Calculated properties

DFT-PBE predicts that HgZnSeTe (R3m, #160) (under uniaxial strain of -3% in the [0001] direction) (remark: without LO-TO splitting) has a top optical phonon of 204 cm-1.